Calculated properties

Formula & Symmetry & Case & Functional & Remark & Result \\
\hline
Fe2CoMn3 & P2/m & at 4 GPa & BLYP & - & density of states within about 0.4 eV of the Fermi energy 1.275 states/eV per atom; largest on-site spin moment 1.139 μ_B \\
PbCdSSe & Cm & - & MACE-MPA-0 (machine-learned potential) & - & heat of formation -0.51 eV/atom \\
germanium-III & - & +3% biaxial strain in the (100) plane & PBEsol & - & median optical transition energy E_med 1.855 eV; E(ε) − E(0) 14.74 meV/atom; average in-plane normal stress (+ tensile, − compressive) 3.658 GPa \\
Co7Ga & I4/mmm & - & MACE-MPA-0 (machine-learned potential) & - & volume 11.3 Å3/atom \\
Pb5S2SeTe2 & I4mm & at 1.5 GPa & r2SCAN & - & me* 0.64 m0 \\
La2ZnSi & P4/mmm & - & RPA@r2SCAN & doubtful: it includes the strain energy of another functional's geometry & heat of formation -0.41 eV/atom \\
ScAuSn & P-6m2 & - & HSE06 & - & theoretical energy band gap 0.00 eV \\
SrBi2S4 & Cmcm & - & LDA & doubtful: it includes the strain energy of another functional's geometry & heat of formation -1.04 eV/atom \\
C10H10Cl2HgN6O2 & P-1 & at 4.5 GPa & DD-RSH-CAM & - & theoretical min. direct gap 4.638 eV \\
Ba2ScBiO6 & P4/mmm & P4/mmm order with 33% unlike pairs & LDA & - & density of states within about 0.4 eV of the Fermi energy 0.213 states/eV per atom \\
CoPdCu4Zn6 & I4/mmm & - & vdW-DF3-opt1 & - & density of states within about 0.4 eV of the Fermi energy 0.369 states/eV per atom \\
Bi3SbSeTe5 & Pm & - & HSE06+D3 & - & unit-cell parameter a 7.459 Å; unit-cell edge length b 4.305 Å; lattice constant c 10.57 Å; calculated density 7.373 g/cm3; average nearest-neighbor distance 3.014 Å; angle β between the conventional lattice vectors a and c 103.6 deg \\
Cd3MgS2Te2 & Pmm2 & -0.8% biaxial strain in the (100) plane & BLYP+D3 & - & me* 0.12 m0 \\
dipotassium hexachlororuthenate (K2RuCl6) & P-3m1 & - & LDA & - & magnetic moment per atom 0.22 μB per atom \\
Zr3S4Te2 & P3m1 & - & r2SCAN+D3(BJ) & - & unit-cell parameter a 3.762 Å; lattice constant c 18.59 Å; calculated density 4.790 g/cm3; average nearest-neighbor distance 2.637 Å \\
Ge2C3 & C2/m & on the lattice of Si2C3 & PBEsol & - & median optical transition energy E_med 5.665 eV \\
Ca7Bi3O2 & I4/mmm & on the lattice of Sr7Bi3O2 & MACE-MPA-0 (machine-learned potential) & - & GH 15.87 GPa; Young's modulus E in the Hill approximation 38.52 GPa; C11 40.80 GPa; C12 18.29 GPa; C13 11.52 GPa; C33 38.40 GPa \\
BaNb4O6 & P4/mmm & - & PBEsol & - & volume 12.9 Å3/atom \\
SbNO2F6 & Cmmm & at 4 GPa & rev-vdW-DF2 & doubtful: two programs disagree under rev-vdW-DF2 & volume 11.8 Å3/atom \\
IrCo5Ni4 & P3m1 & - & MACE-MPA-0 (machine-learned potential) & - & GH 93.84 GPa; Young's modulus E in the Hill approximation 245.6 GPa; C11 375.4 GPa; C12 173.4 GPa; C13 118.0 GPa; C33 362.9 GPa \\
CaOF & C2/m & +1.2% biaxial strain in the (001) plane & HSE06 & - & unit-cell parameter a 6.507 Å; unit-cell edge length b 3.973 Å; lattice constant c 6.261 Å; calculated density 3.112 g/cm3; average nearest-neighbor distance 2.061 Å; min. Ca–1NN distance 2.353 Å \\
Pd3SeS5 & R3 & +2% biaxial strain in the (0001) plane & r2SCAN+D3(BJ) & - & out-of-plane strain ε⊥ for the (0001) orientation -3.297 % \\
Ga2AlP3 & C222 & - & PBEsol & - & bulk modulus K 85 GPa \\
Ru2Ge & P6_3/mmc & on the lattice of Co2Ge & r2SCAN & - & density of states within about 0.2 eV of the Fermi energy 1.002 states/eV per atom \\
BeCd3Se2Te2 & Pmm2 & - & PET-MAD-S 1.6 (machine-learned potential) & - & lowest zone-center optical phonon frequency (negative if imaginary) 30.34 cm⁻¹ \\
MnIn & P4/mmm & - & MACE-MPA-0 (machine-learned potential) & - & C44 50.35 GPa; Hill-averaged Poisson ratio 0.282; aggregate compressional wave velocity VP 3.797 km/s; speed of sound (shear waves, polycrystal) 2.091 km/s; Debye characteristic temperature from elastic data 265.9 K \\
CoAg4Cu3 & P3m1 & -0.75% biaxial strain in the (10-10) plane & r2SCAN & - & lattice constant c 17.65 Å; calculated density 9.773 g/cm3; average nearest-neighbor distance 2.654 Å; min. Co–1NN distance 2.729 Å; longest Co bond length in the first coordination shell 2.763 Å; out-of-plane strain ε⊥ for the (10-10) orientation 0.916 % \\
ordered RhAl0.625Ga0.375 & P1 & P1 order with 58% unlike pairs & PBEsol & - & heat of formation -0.82 eV/atom \\
In4Te2SeS & R3m & +2.25% biaxial strain in the (0001) plane & vdW-DF3-opt1 & - & volume 31.8 Å3/atom \\
Si2PN3 & P21 & - & revTPSS & - & threshold energy for strong absorption (10 per micrometer) 2.836 eV; reflectance (589 nm) 25.43 %; refractive index n (λ = 589 nm) 3.034; imaginary refractive index (589 nm) 0.000; refractive index n (λ = 193 nm) 2.480; imaginary refractive index (193 nm) 1.877 \\
C10H4F3NO2S & P2_1/c & at 8 GPa & HSE06+D3(BJ) & - & theoretical min. direct gap 3.638 eV \\
Mn3Ni5 & Cmmm & +2% uniaxial strain along [010], other dimensions held & SOGGA & - & magnetic moment per atom 1.65 μB per atom \\